DFT results

- rhombohedral perovskite lanthanum aluminate, complex of Mg on the Al site and N on the O site (MgAl–NO), charge +3, C1 symmetry, atom: the defect's N, with 2 O, 1 Mg and 2 La as neighbours: DFT (r2SCAN) (remark: the defect has a further local mode, which wasn't calculated) Einstein frequency along the stiffest axis (all other atoms fixed) 885 cm-1, Einstein-oscillator wavenumber ν̃_E for one atom vibrating along its second-stiffest axis in an otherwise rigid lattice 753 cm-1, Einstein-oscillator wavenumber ν̃_E for one atom vibrating along its axis of smallest force constant in an otherwise rigid lattice 515 cm-1
- clean Si0.75Ge0.25(001)-2×1, band of the wag of SiH2 bonded to Si (mixed with the wag of H bonded to two Si; one mode per cell) at the reacting site after the step Si2H6(g) → Si2H5* + H* (at the two atoms of one dimer (bare Si and bare Si)), cell covering 2.4 square nanometres: rev-vdW-DF2 (remark: not checked against measurements; the product may have lower forms) infrared band strength per cell for out-of-plane polarisation 20 km/mol
- quartz (silica) (space group #154), complex of Al on the Si site and an O monovacancy (AlSi–VO), charge 0, spin 1/2, about C1 symmetry, nucleus: Si with 3 O at 1.60 to 1.61 Å, with the most spin: r2SCAN on HSE06 geometries (remark: this charge is never the stable one) N↑ − N↓ in the atom's Voronoi cell 0.552 electrons
- ion-pair process e⁻ + PtCl(CO) → [PtCl]⁻ + [CO]⁺ + e⁻ (gas phase): B2GP-PLYP-D3(BJ)//ωB97X-D3(BJ) (remark: not checked against measurements) thermochemical threshold at 0 K 14.42 eV
- gas-phase dissociation HfCp(OMe)2⁻ → HfCp(OMe) + OCH3⁻: ωB97M-V//ωB97X-D3(BJ) (remark: not checked against measurements; spin-contaminated; more diffuse functions might bind the anion more; the ion is at best metastable) dissociation energy at 0 K 3.42 eV
- a-Al2O3/a-In3GaZn2O8 stack, O atom (bonded to 1 N at 1.54 Å and 2 Al at 1.79 to 1.80 Å; bonded to the added N; 4.3 Å into the amorphous Al2O3 from the interface) at an O vacancy with added N (charge +1; 5.2 Å into the amorphous Al2O3 from the interface) in a stack: PBEsol ΔSCF on HSE06 geometries (remark: atoms' shifts narrowly missed their lab check; one small model of the interface; includes a wider rearrangement of the stack; a final state kept from drawing electrons into an empty level) ΔBE (O 1s, same atom, with defect minus without) 1.62 eV, contribution of initial-state effects to the oxygen 1s XPS shift compared with the same atom without the defect 2.04 eV, final-state contribution to the O 1s core-level shift relative to the same atom without the defect -0.42 eV
- gas-phase dissociative electron attachment e⁻ + In(NMe2)3 → In(NMe2)2 + NMe2⁻: r2SCAN-D4//ωB97X-D3(BJ) (remark: not checked against measurements) thermochemical threshold at 0 K 1.49 eV
- low-k organosilicate glass (SiCOH) with a 2:3 CH3:Si ratio (Si27C18O45H54 supercell), reaction Si-CH3 + H2S → Si-SH + CH4 of one molecule with one Si-CH3 bond, scission of a representative 1.84 Å bond, with 3 O and 1 C around the attacked silicon and 3 H and 1 Si around the leaving carbon, whose other bonds lie 111°, 111° and 111° from it: rev-vdW-DF2 on r2SCAN+rVV10 geometries (remark: barely checked against measurements; the glass is a bond-switching model; probably about 0.2 eV too low, to judge by coupled cluster on molecules) energy of the transition state with respect to the separated reactants (free molecule and glass) 2.28 eV, transition-state energy above the molecule's lowest state beside the bond 2.31 eV
- normal spinel magnesium aluminate, Cl interstitial (Cl_{i}): G₀W₀@r2SCAN + r2SCAN relaxation energies (remark: a lower state may be missing; not converged with the cell's size; the carriers may be the host's own; a charge may not be stable; the host's gap may be too narrow; not checked against measurements) (+1/+2) level relative to the valence band maximum 0.72 eV
- gas-phase ion-pair formation e⁻ + SnH2(py) → SnH(py)⁺ + H⁻ + e⁻, py: pyridine: B2GP-PLYP-D3(BJ)//ωB97X-D3(BJ) (remark: not checked against measurements) thermochemical threshold at 0 K 7.71 eV
- amorphous Al2O3 with 7.2 OH/nm², reaction O-H* + MoCl5 → O-MoCl4* + HCl at a full inhibitor layer of dichlorodimethylsilane (bound by SiMe2Cl2 + H* → SiC2H6Cl* + HCl; 3.6 per nm²), less one molecule per cell,, cell footprint 1.11 nm²: HSE06-D3(BJ)//r2SCAN+rVV10 (remark: not checked against measurements; one patch of a glass that a learned potential made; the slab has a lower form) ETS relative to the separated reactants 0.38 eV, transition-state energy relative to the adsorbed state 1.24 eV, inhibitor-induced shift in transition-state energy (inhibited minus uninhibited surface, each at its best site) 1.83 eV, reaction energy to the adsorbed products, relative to the separated reactants -0.28 eV, reaction energy from the separated reactants to the separated products -0.70 eV
- CH2OH* → CHOH* + H* on Rh(211): rev-vdW-DF2 (remark: this method missed its lab check) intrinsic activation energy of the surface step, from the adsorbed reactant 0.26 eV
- a vacancy of O beside a vacancy of O in the same plane in free-standing monolayer SnO: rev-vdW-DF2 (remark: such values missed their lab check) (0/+1) level relative to the valence band maximum 1.06 eV, (0/+1) level's depth below the conduction band minimum 1.99 eV, absolute (+1/0) transition level (vacuum level = 0) -4.52 eV, (-1/0) level relative to the valence band maximum 2.47 eV, (-1/0) level's depth below the conduction band minimum 0.58 eV, absolute (0/-1) transition level (vacuum level = 0) -3.11 eV
- NEt3 adsorbed on Si(100)-(2×1), with one OH and one H on each dimer, and every OH on the same side of the row, coverage 0.85 × 10¹⁴ cm⁻², molecular state: r2SCAN+rVV10 length of the shortest O-H···N H-bond, measured from the surface H atom to the acceptor 1.52 Å, maximum adsorption-induced C–N bond length change 0.016 Å, maximum adsorption-induced C–H bond length change -0.015 Å
- gas-phase dissociative ionization e⁻ + SiF3(OPh) → SiF2(OPh)⁺ + F + 2 e⁻: ωB97M-V//ωB97X-D3(BJ) (remark: not checked against measurements) thermochemical threshold at 0 K 14.79 eV
- amorphous InGaZnO4 quenched at 270 K/ps, O atom (bonded to 2 In and 1 Ga at 1.83 to 2.30 Å), no defects, quench #3: DFT (r2SCAN) (remark: such values missed their lab check; a learned potential made the glass) C_Q (e²qQ/h) of ¹⁷O 5.22 MHz, ηQ 0.51
- gaseous N2, name: nitrogen: PBE0-D3(BJ)//ωB97X-D3(BJ) first vertical ionization energy 15.75 eV, adiabatic ionization energy 15.73 eV
- NiSi2 (nickel disilicide) (space group #225), self-supporting film (orientation (111), thickness 0.62 nm), 6 atomic layers thick, terminated on each side by Si 0.78 Å above the next Ni plane before relaxation, ordered top-side N adsorption at 8×10¹⁴ atoms/cm², [1-21] transport at 300 K: PBEsol on rescaled r2SCAN geometries (remark: not checked against measurements) Sharvin conductance per unit width 4.44 G₀/nm, area-normalized ballistic conductance 0.553 ×10¹⁵ S/m², ballistic conductance per area normalized to the bulk value 0.909, conductivity ratio σ/σ_bulk assuming equal, constant relaxation times 0.707
- tetragonal (P42/nmc) ZrO2 with La on 6.25% of the cation sites and Nb on 6.25% of the cation sites, clamped to the polar phase's (001) plane at 0% biaxial strain, in its own lowest orientation, one quasi-random Zr28La2Nb2O64 cell: r2SCAN+rVV10 mean Born charge of lanthanum 4.29 e, mean Born charge of zirconium 5.45 e, mean Born charge of niobium 6.06 e, mean Born charge of oxygen -2.71 e
- amorphous 10:1:1 indium-gallium-zinc oxide, In atom (bonded to 5 O; 2.81 Å from the defect) at interstitial H (charge -1; as a hydroxyl; nearest metals In at 2.5 Å, In at 2.6 Å, In at 2.8 Å, In at 2.8 Å and Zn at 3.4 Å): DFT (r2SCAN) (remark: not checked against measurements; a learned potential made the glass; it may ionize in a larger cell; metals trap two of the electrons, and in HSE06 such forms are almost never as stable as charge +1; without the cell's charged background, about 0.2 eV higher per unit of positive charge; with the core hole its sign may differ) In 1s binding energy shift without final-state effects, relative to the In average in the defect-free film 0.44 eV, ΔEB(In 1s, initial state) with respect to the same site in the defect-free cell 0.09 eV
- bare Mo(110), H2O adsorbed on a full inhibitor layer of butylphosphonic acid (bound by BuPO3H2 → PC4H10O3* + ½ H2; 5.9 per nm²), 1.54 nm² cell: r2SCAN+rVV10 (remark: includes a rearrangement of the surface) d(H_ads–C_surf), shortest 2.43 Å, Bader charge of the adsorbate -0.01 e
- oxygen vacancy near the a-Al2O3/a-InGa3Zn2O8 interface, z = 1.2 Å into a-Al2O3 (z = 0 at interface 1), bonding neighbors: 2 Al, 1 Ga, EF = 0 at the a-InGa3Zn2O8 VBM, O2 molecules as chemical potential reference: HISS (remark: one site in one model; includes a wider rearrangement of the stack; not converged with the cell's size; not checked against measurements) defect formation energy in charge state +1 2.32 eV
- gaseous Au(CO), name: carbonylgold: binary-encounter-Bethe (BEB) theory on Hartree-Fock orbitals with an ωB97M-V threshold (remark: not checked against measurements; Hartree-Fock's electronic state may differ from DFT's) rate coefficient for ionization by electron impact (Maxwell–Boltzmann distribution, k_BT_e = 2 eV) 4.4e-16 m³/s, rate coefficient for ionization by electron impact (Maxwell–Boltzmann distribution, k_BT_e = 3 eV) 2.5e-15 m³/s, rate coefficient for ionization by electron impact (Maxwell–Boltzmann distribution, k_BT_e = 5 eV) 1.3e-14 m³/s, rate coefficient for ionization by electron impact (Maxwell–Boltzmann distribution, k_BT_e = 10 eV) 6e-14 m³/s
- quartz-type germanium dioxide, Hf on the Ge site (HfGe), charge-state-specific ground-state geometry: hybrid DFT (HSE06) (remark: the supercell may bias an open shell's anisotropy; not checked against measurements) lowest principal value of the elastic dipole tensor for q = +1, EF = E_VBM (positive = expansive) 0.6 eV, intermediate principal component of the defect elastic dipole in charge state +1, Fermi energy at the valence-band maximum, positive for a defect that expands the host 2.8 eV, maximum eigenvalue of the elastic dipole tensor Pij for q = +1 and EF = E_VBM (positive = expansive) 7.7 eV